Calculated properties

Task: estimate the r2SCAN meta-GGA result for monoclinic GaTi2Si3 (No. 5).
Answer: ρ 4.75 g/cm³, E_compound − E_competing phases 105 meV atom⁻¹, E_coh 4.81 eV/atom and DOS at EF 0.47 per eV per atom

Task: estimate the r2SCAN meta-GGA result for tetragonal Ni4Mg2C (No. 141).
Answer: total magnetic moment per atom 0.00 μ_B/atom

Task: estimate the r2SCAN+rVV10 result for orthorhombic Ca2PbO4 (calcium plumbate) (No. 55).
Answer: B0 122 GPa

Task: estimate the r2SCAN meta-GGA result for LiGaS2 (Pna21).
Answer: static dielectric constant κ 7.3